Simulation summary

crystal; space group; system; theory; remark; result
β-Si3N4(10-10) with 4.5 NH2 and 4.5 NH per nm²; -; band of the N-H stretch of hydrogen-bonded NH bonded to Hf and Si (one mode per cell) at the reacting site after the step N-H* + HfCl4 → N-HfCl3* + HCl, 1.3 nm² cell; r²SCAN+rVV10; "not checked against measurements; the product may have lower forms"; infrared intensity (per cell, field normal to the surface) 0.4 km/mol
rutile GeO2; P42/mnm; Al on Ge's site next to Si on Ge's site, charge 0, spin 1/2, about Cs symmetry, nucleus: Al with 6 O at 1.84 to 2.01 Å, part of the defect, 2.01 Å from the atom with the most spin; PBEsol on HSE06 geometries; the isotropic part lacks core polarization; "isotropic ²⁷Al hyperfine coupling a -9.55 MHz; axial ²⁷Al hyperfine coupling b (A∥ = a + 2b) 0.35 MHz"
hydroxylated β-Ga2O3(010) surface with 5.8 terminal and 5.8 bridging OH groups per nm²; -; "Ga atom (in C4H10Ga; bonded to 2 C, and to 2 O of the surface) of the adsorbed product of the step O-H* + GaEt3 → O-GaEt2* + C2H6, surface concentration Γ = 0.73 nm⁻²"; r²SCAN+rVV10; the product may have lower forms; "shortest bond length Ga-C 1.97 Å; longest bond length Ga-C 1.99 Å; shortest bond length Ga-O (to the surface) 1.93 Å; longest bond length Ga-O (to the surface) 2.00 Å; height above the adsorbate-free surface's top heavy atom 0.1 Å"
CO-precovered Mo(110) (10.7 CO per nm²) with adsorbed MoI4; -; surface cell area 1.12 nm²; rev-vdW-DF2; "an adsorbed state may be short-lived; it may split as it lands; a ligand has nearly left the adsorbed molecule"; "net Bader charge on the adsorbate 0.74 e; work function change on adsorption -1.05 eV; highest harmonic wavenumber of the adsorbate 272 cm-1"
cubic NiAl; Pm-3m; randomly distributed substitutional Re on Ni sites, 11.8 defects per 100 lattice sites, i.e. 24% of the Ni sublattice; LDA on PBEsol geometries; -; density of states at the Fermi level 0.47 states/(eV atom)
bare Cu(111) surface; -; "surface Cu atom (bonded to 9 Cu, and to N of the adsorbate; 0.3 Å above the adsorbate-free surface's top heavy atom; one of 2 alike) beside intact adsorbed Zr(NMe2)4, surface concentration Γ = 0.67 nm⁻²"; r²SCAN+rVV10; -; "shortest bond length Cu-Cu 2.53 Å; longest bond length Cu-Cu 2.70 Å; bond length Cu-N (to the adsorbate) 2.15 Å"
gas-phase electron-impact process MoO2Cl2·THF + e⁻ → MoOCl2·THF + O⁺ + 2 e⁻; -; thf: tetrahydrofuran; PBE0-D3(BJ)//ωB97X-D3(BJ); "not checked against measurements; a ground state's spin is unsure"; thermochemical threshold energy at 0 K 19.21 eV
HfZrO4; Pc; fluorine-tungsten pair (F_O–W_Hf), polar orthorhombic phase, Hf and Zr in alternate (001) planes, charge 0, spin 3/2, on the O site with 2 Hf and 1 Zr at a mean 2.11 Å, about C1 symmetry, nucleus: W with 5 O at 2.04 to 2.16 Å and 1 F at 2.20 Å, part of the defect and with the most spin; HSE06; "transition-metal guests' couplings missed their lab check; the orbital term is left out, and may be large; the isotropic part lacks core polarization; in a test radical the isotropic part was over 25% off the all-electron value"; axial ¹⁸³W hyperfine coupling b (A∥ = a + 2b) 3.05 MHz
a-InGaZnO (In:Ga:Zn = 4:1:1); -; "Ga atom (bonded to 5 O; 3.94 Å from the defect) at an O vacancy holding one H (charge +1; as H on metal; the missing O was bonded to 2 In and 1 Ga; nearest metals Ga at 1.7 Å, In at 2.4 Å, In at 2.6 Å, In at 3.3 Å and In at 3.6 Å)"; LAK on r²SCAN geometries; "such values missed their lab check; a learned potential made the glass"; quadrupole coupling C_Q of ⁷¹Ga -11.2 MHz
zinc-blende BN; -; carbon-sulfur pair (C_B–S_N), minimum-energy configuration at every charge state; HSE06; "the pair may not be bound; not checked against measurements"; "relaxation volume (charge +2, Fermi level at the valence band top) 8.3 Å³; relaxation volume (charge +2, Fermi level at the conduction band bottom) 9.4 Å³; slope of the formation energy with tensile biaxial strain in the (001) plane (charge +2, Fermi level at the valence band top) -326 meV/%; slope of the formation energy with tensile strain under uniaxial stress along [110] (charge +2, Fermi level at the valence band top) -165 meV/%"
hydroxylated monoclinic HfO2(-111), with 2.3 terminal OH, 2.3 bridging OH and 2.3 H2O per nm²; -; reaction O-H* + InMe3 → O-InMe2* + CH4 (first ligand exchange), 1.31 nm² cell; transition-state theory on HSE06-D3(BJ)//r²SCAN+rVV10; "r2SCAN+rVV10 missed its lab check on barriers; other bonds change too"; "log10 of the rate constant of crossing the barrier in s⁻¹ (from the adsorbed state, 100 °C) 5.6; log10 of the rate constant of crossing the barrier in s⁻¹ (from the adsorbed state, 200 °C) 7.3; log10 of the rate constant of crossing the barrier in s⁻¹ (from the adsorbed state, 300 °C) 8.3; log10 of the rate constant of crossing the barrier in s⁻¹ (from the adsorbed state, 400 °C) 9.1"
clean AlN(10-10) surface; -; ordered monolayer of the carboxylic acid C12H25NO2 (R-COOH → RCOO* + H*, R = 11-aminoundecyl, H* on a surface anion), 2.59 molecules per square nanometre, with 2 in the computational cell; optB88-vdW on rev-vdW-DF2 geometries; not checked against measurements; reaction energy per molecule (from the uncoated surface and the gas, negative if favourable) -5.88 eV